rock-salt RbI (space group Fm3̄m) by GGA-PBE => compression modulus 9 GPa [lab value: bulk modulus = 11.1 GPa (rock-salt)]
GaMo4S8 (space group F-43m) by r2SCAN+D4 => calculated smallest valence-to-conduction band separation at the same k-point 0.41 eV